Simulation summary

Ca2Sb2O7 (calcium pyroantimonate) in Fd-3m by HSE06 hybrid DFT => theoretical minimum direct band gap 1.44 eV
RuNb2O6 in Pbcn by r2SCAN meta-GGA => formation enthalpy -2.42 eV atom⁻¹
BPF6 in Cm by r2SCAN+rVV10 => total magnetic moment per atom 0.00 μ_B/atom
RbSrSi2NH6F22 in P1 by r2SCAN meta-GGA => atomic volume 13.8 Å³ per atom